| Compound | System | Theory | Remark | Result |
|---|---|---|---|---|
| adsorbate-free Al(111) surface | ordered monolayer of the alcohol C4H10O (R-OH → RO* + ½ H2, R = butyl), 1-molecule cell, 3.63 molecules/nm² | optB88-vdW on rev-vdW-DF2 geometries | this kind of calculation missed its lab check; such changes were mostly too negative; noisy by about 0.05 eV; a thicker slab binds a little more weakly | work function shift ΔΦ on coating -1.41 eV |
| HfO₂(001) (monoclinic, clean surface) | ordered monolayer of the phosphonic acid C7H9O3P (R-PO(OH)2 → RPO3H* + H*, R = benzyl, H* on a surface anion), 2-molecule cell, 3.79 molecules/nm² | BEEF-vdW on rev-vdW-DF2 geometries | this kind of calculation missed its lab check; such changes were mostly too negative; the surface may rebuild to a lower form; includes a rearrangement of the surface | ΔΦ (vacuum level shift, no band bending) -1.45 eV |
| adsorbate-free Ni(111) surface | ordered monolayer of the phosphonic acid C12H27O3P (R-PO(OH)2 → RPO3H* + ½ H2, R = dodecyl), 1-molecule cell, 3.85 molecules/nm² | BEEF-vdW on rev-vdW-DF2 geometries | this kind of calculation missed its lab check; such changes were mostly too negative | work function shift ΔΦ on coating -0.98 eV |
| bare Pt(111) | ordered monolayer of the carboxylic acid C12H24O2 (R-COOH → RCOO* + ½ H2, R = undecyl), 4.28 molecules per nm², 2 per cell | r²SCAN+rVV10 on rev-vdW-DF2 geometries | this kind of calculation missed its lab check; such changes were mostly too negative | work function shift ΔΦ on coating -2.01 eV |
| bare NiAl(110) | ordered monolayer of the phosphonic acid C12H27O3P (R-PO(OH)2 → RPO3H* + ½ H2, R = dodecyl), 3.46 molecules per nm², 2 per cell | r²SCAN+rVV10 on rev-vdW-DF2 geometries | this kind of calculation missed its lab check; such changes were mostly too negative | work function shift ΔΦ on coating -1.79 eV |
| adsorbate-free Rh(111) surface | ordered monolayer of the phosphonic acid C8H19O3P (R-PO(OH)2 → RPO3* + H2, R = octyl), 2-molecule cell, 4.6 molecules/nm² | r²SCAN+rVV10 on rev-vdW-DF2 geometries | this kind of calculation missed its lab check; such changes were mostly too negative | work function shift ΔΦ on coating -0.95 eV |
| clean wurtzite ZnO(101̄0) | ordered monolayer of the phosphonic acid C6H2F5O3P (R-PO(OH)2 → RPO3H* + H*, R = pentafluorophenyl, H* on a surface anion), 2-molecule cell, 3.98 molecules/nm² | optB88-vdW on rev-vdW-DF2 geometries | this kind of calculation missed its lab check; such changes were mostly too negative; protons moved, so the layer isn't quite the equation's product | ΔΦ (vacuum level shift, no band bending) 1.13 eV |
| pristine (110) surface of rutile TiO₂ | ordered monolayer of the amine C4H11N (R-NH2 → RNH2*, R = butyl), 2-molecule cell, 5.23 molecules/nm² | optB88-vdW on rev-vdW-DF2 geometries | this kind of calculation missed its lab check; sensitive to the slab's thickness; such changes were mostly too negative; not every molecule is bonded to the surface | ΔΦ (vacuum level shift, no band bending) -1.82 eV |
| clean α-Al₂O₃(11̄02) surface | ordered monolayer of the phosphonic acid C10H6F17O3P (R-PO(OH)2 → RPO3H* + H*, R = 1H,1H,2H,2H-perfluorodecyl, H* on a surface anion), 2-molecule cell, 2.74 molecules/nm² | rev-vdW-DF2 | this kind of calculation missed its lab check; such changes were mostly too negative; protons moved, so the layer isn't quite the equation's product | ΔΦ (vacuum level shift, no band bending) 0.78 eV |
| adsorbate-free Ir(111) surface | ordered monolayer of the phosphonic acid C6H6F9O3P (R-PO(OH)2 → RPO3H* + ½ H2, R = 1H,1H,2H,2H-perfluorohexyl), 1-molecule cell, 2.24 molecules/nm² | r²SCAN+rVV10 on rev-vdW-DF2 geometries | this kind of calculation missed its lab check; such changes were mostly too negative | work function shift ΔΦ on coating -0.86 eV |
| bare Cu(100) | ordered monolayer of the alkyne C8H6 (R-C≡CH → RCC* + ½ H2, R = phenyl), 3.94 molecules per nm², 2 per cell | r²SCAN+rVV10 on rev-vdW-DF2 geometries | this kind of calculation missed its lab check; such changes were mostly too negative | work function shift ΔΦ on coating -1.37 eV |
| bare (101̄0) surface of AlN | ordered monolayer of the carboxylic acid C12H22O2 (R-COOH → RCOO* + H*, R = undec-10-enyl, H* on a surface anion), 2-molecule cell, 4.32 molecules/nm² | rev-vdW-DF2 | this kind of calculation missed its lab check; such changes were mostly too negative | ΔΦ (vacuum level shift, no band bending) -0.72 eV |